Simulation summary

rhombohedral Ca3Au4 in R-3, substitutional silver on the gold site (site 1 of 3), substitution level 1/16
functional: PBEsol
DOS near EF (about ±0.4 eV): 0.433 states/eV per atom

monoclinic UPb2TeO8(001) slab in P21/c, 7.9 Å thin film
functional: PBEsol
γ_surf: 0.6 J/m^2

tetragonal TaRh2Ga in P4/mmm, neutral gallium monovacancy, 32-atom supercell
functional: SOGGA
DOS near EF (about ±0.4 eV): 0.575 states/eV per atom

tetragonal NbMo11Al4 in I-42m
functional: r2SCAN+SOC
DOS near EF (about ±0.4 eV): 0.395 states/eV per atom

Ta4GeSi, film, in (101) orientation,, ca. 8 Å thick, outermost germanium exchanged for titanium
functional: HSE12s+SOC
remark: doubtful: this k-mesh is coarse for a metal
E_vac − EF: 4.0 eV

Ti3Al in P63/mmc, Sc substituting for Ti, 1 in 18
functional: PBEsol
ΔE_sub: 0.4 eV

Sc5Cu5O13 in P1
functional: PBEsol
computed largest energy gap near the Fermi level: 1.906 eV
computed ε(lowest unoccupied) − ε(highest occupied): 0.097 eV

orthorhombic Ni2SnSb in Pmmn, substitutional aluminum on the antimony site, substitution level 1/8
functional: PBEsol
ΔE_sub: -0.1 eV

tetragonal Mg5Zn4(100) slab in I4/mmm, 8.7 Å thin film
functional: PBEsol
E_vac − EF: 3.5 eV

tetragonal VSn2(101) slab in I4/mcm, 10.3 Å thin film
functional: HSEsol
E_vac − EF: 4.3 eV

tetragonal CaYSe2F in P4/nmm
functional: PBEsol
DOS near EF (about ±0.4 eV): 0.249 states/eV per atom

monoclinic Ti4In9Hg in Pm, pair in the close arrangement
functional: r2SCAN
minimum Hg–Hg separation: 3.012 Å

TiNb7 in I4/mmm
functional: r2SCAN
a-axis length: 4.660 Å
unit-cell parameter c: 13.18 Å
ρ_calc: 8.099 g/cc
mean nearest-neighbour distance: 2.834 Å
minimum atomic pair distance r_min: 2.825 Å

rhombohedral Ti (titanium) in R-3m, (11-20) facet, 5.8 Å thin film
functional: r2SCAN
γ_surf: 2.0 J/m^2
observed: Ti (P63/mmc): mean surface energy = 1.7 J/m²

monoclinic In8MgSe7 in Cm, dopant pair: middle
functional: rVV10
remark: doubtful
pair interaction energy E_int (negative values indicate attraction): -0.283 eV

trigonal SrMgAu2Ge2(11-20) slab in P-3m1, 6.6 Å thin film
functional: HSE06
E_vac − EF: 3.6 eV

MnRh6Cd3In2 in Cmmm
functional: PET-OMat-S (machine-learned potential)
compression modulus: 138 GPa

hexagonal Hf3Mn3GaSb2 in P-62m
functional: PBEsol
ρ_calc: 10.28 g/cc
mean nearest-neighbour distance: 2.690 Å
a-axis length: 7.609 Å
unit-cell parameter c: 3.266 Å
average distance from Mn to its 11 nearest neighbors: 2.981 Å

In3Sn in Pm-3m, (111) surface, 5.4 Å film
functional: r2SCAN+SOC
γ_surf: 0.3 J/m^2

orthorhombic CuInHfSe4 in Imma
functional: B3LYP
computed largest energy gap near the Fermi level: 1.232 eV
computed ε(lowest unoccupied) − ε(highest occupied): 1.232 eV

monoclinic MnPd10 in C2/m
functional: HSE06
remark: doubtful: it includes the strain energy of another functional's geometry
ΔHf: -0.2 eV/atom

monoclinic W2Ga2Al7 in C2/m
functional: r2SCAN+SOC
computed E_gap: 0.0 eV

tetragonal MgIrZn2(100) slab in I-4m2, 5.6 Å thin film
functional: LDA
remark: doubtful: it includes the strain energy of another functional's geometry
γ_surf: 2.0 J/m^2

orthorhombic FeRuCo6Ni6 in Amm2
functional: r2SCAN
DOS near EF (about ±0.4 eV): 0.868 states/eV per atom
spin polarisation in the vicinity of the Fermi level: -58.37 %
maximum local spin moment: 3.021 μ_B
excess enthalpy over a mechanical mixture of I4mm RuCo3Ni3 and I4mm FeCo3Ni3: -7.216 meV/atom

monoclinic MgTi5Ni6 in C2/m, neutral titanium monovacancy (site 1 of 3), 24-atom supercell
functional: r2SCAN
DOS near EF (about ±0.4 eV): 0.820 states/eV per atom

monoclinic LiYW2O8 (lithium yttrium tungstate) in P2/c, neutral lithium monovacancy, 48-atom cell, chemical potentials of the pure elements
functional: r2SCAN
ΔEf: 5.9 eV

rhombohedral MnC2O6 in R-3, 2D slab, number of layers: 4
functional: HSE06
ionization potential (IP): 9.0 eV

tetragonal Fe7Co(100) slab in I4/mmm, 9.9 Å thin film
functional: HSE06
E_vac − EF: 4.7 eV

Ni2Sn in P63/mmc, Pd substituting for Ni (11-fold site), 1 in 24
functional: PBEsol
ΔE_sub: -0.1 eV

CaAuBi in F-43m, (110) surface, 19.4 Å film
functional: r2SCAN
E_vac − EF: 3.5 eV

tetragonal Ni3Ge(100) slab in I4/mmm, 3.6 Å thin film
functional: rev-vdW-DF2
remark: doubtful
DOS near EF (about ±0.2 eV): 1.172 states/eV per atom

Pb5SSe3Te in Cm, (010) surface, 8.7 Å film
functional: HISS
E_vac − E_CBM: 3.3 eV